First-principles data

Formula; Symmetry; Case; Functional; Remark; Specific surface energy [J/m²]
monoclinic C1 Ge11 (100); C2, monoclinic; 4.1 Å thick film; GGA-PBEsol; -; 0.57
hexagonal Au1 C2 Ga1 Ti4 (11-20); P-6m2, hexagonal; 6.1 Å thick film; GGA-PBEsol; -; 2.39
tetragonal Ba1 La3 (110); P4/mmm, tetragonal; 7.9 Å thick film; HSE; doubtful: it includes the strain energy of another functional's geometry; 0.52
tetragonal Ge1 Ti2 (101); I4/mcm, tetragonal; 15.6 Å thick film; SCAN+rVV10; doubtful: it includes the strain energy of another functional's geometry; 2.22
monoclinic Mo4 Ta4 W3 (110); C2/m, monoclinic; 4.4 Å thick film; EAM (force field); -; 2.37
tetragonal Te4 Zr5 (101); I4/m, tetragonal; 3.6 Å thick film; PET-OMat-S (machine-learned potential); -; 1.02
alpha-cristobalite BeF2 (001); -; 8.3 Å thick film; GGA-PBEsol; -; 0.75
monoclinic Ca5 Pd2 (001); C2/c, monoclinic; 7.6 Å thick film; r2SCAN+D3(BJ)-ATM; -; 0.83
tetragonal V1 W1 (100); P4/nmm, tetragonal; 9.2 Å thick film; PET-OMAD-S (machine-learned potential); -; 3.51
Ba3TcO6; C2/m; (010) surface, 6.0 Å film; GGA-PBEsol; -; 0.53
trigonal Br6 Mg1 Rb1 Sb1 (11-20); P312, trigonal; 10.6 Å thick film; SOGGA; doubtful: it includes the strain energy of another functional's geometry; 0.17
ZrInSb2; Amm2; (010) surface, 4.0 Å film; GGA-PBEsol; -; 0.89